{"formula": "C15H15CuN2O6P", "sg": "P-1", "xc": "r²SCAN+rVV10", "other spins edge below the valence band top [eV]": 0.03, "other spins edge above the conduction band bottom [eV]": 0.28}